First-principles data

Hf3Se4Te2 (space group C2/m), point defect Se_i (q = 0), 27-atom cell, from the pure elements; MACE-MPA-0+D3(BJ) (machine-learned potential); energy of formation: 1.21 eV
In3AlAs4 (space group Amm2), point defect V_In (q = 0) (site 2 of 2), 32-atom cell, from the pure elements; MACE-MPA-0 (machine-learned potential); energy of formation: 1.97 eV